DFT results

1. YAgO2 (C2/m, no. 12): DFT (r2SCAN) mean bond length between the Ag site and its 2 nearest neighbours 2.059 Å
2. RbAgSeTe2 (C2/c, no. 15): DFT (r2SCAN) mean bond length between the Ag site and its 2 nearest neighbours 2.802 Å
3. AgPt2Si (C2/m, no. 12): DFT (PBEsol) mean bond length between the Ag site and its 2 nearest neighbours 2.623 Å
4. CaAg2P (Cm, no. 8): DFT (PBEsol) mean bond length between the Ag site and its 2 nearest neighbours 2.405 Å